Calculated properties

1. the reaction Ru(chd)(CO)* → Ru(CO)* + chd* on Ru(10-11), chd: 1,3-cyclohexadiene: harmonic transition-state theory on rev-vdW-DF2 (remark: this method missed its lab check on barriers; an adsorbate's ring lies on the surface, and has nearly left its metal; close to its periodic image, so may depend on the cell's size; the barrier may be too low, as DFT didn't follow the whole path; DFT didn't follow the whole path) log10 of the forward rate constant in s⁻¹ (200 °C) -1.1, log10 of the forward rate constant in s⁻¹ (300 °C) 1.3, log10 of the forward rate constant in s⁻¹ (400 °C) 3.1